- diamond cubic Si in Fd-3m, interstitial C next to interstitial F, net spin 1 μB at charge 0 and 0 μB at charge -1: HISS (remark: such values missed their lab check) vertical optical emission energy, conduction band to defect, charge 0 before capture 0.30 eV, vertical optical transition energy for electron ionization at q = -1 0.57 eV, photon energy of vertical emission on hole capture at charge -1, if radiative 0.85 eV, vertical optical ionization energy, hole to the valence band, initial charge state 0 1.12 eV
- sodium adatom on iridium (100): transition-state theory on RPBE with r2SCAN+rVV10's prefactor (remark: the same calculation in r2SCAN+rVV10 missed its lab check on barriers; only a scale, as the barrier is under 3 kT) jump rate per path along the easiest diffusion direction at 250 °C 1.2e+11 s⁻¹, jump rate per path along the easiest diffusion direction at 400 °C 2.3e+11 s⁻¹